First-principles data

Si-I, interstitial tantalum (Ta_i), in its lowest form at each charge; HSE06 (remark: a charge isn't stable at this strain); transition level above the valence band top at +2% biaxial strain in the (001) plane in the most favourable orientation (0/-1) 0.859 eV
diamond-cubic Ge (Fd-3m, No. 227), substitutional cobalt dopant (CoGe), in its lowest form at each charge; HSE06 (remark: a charge isn't stable at this strain); transition level above the valence band top at +2% biaxial strain in the (001) plane in the most favourable orientation (0/-1) -0.123 eV
zinc-blende InP, interstitial phosphorus (P_i), in its lowest form at each charge; HSE06 (remark: it may have changed its form); transition level above the valence band top at +2% biaxial strain in the (001) plane in the most favourable orientation (0/-1) 1.087 eV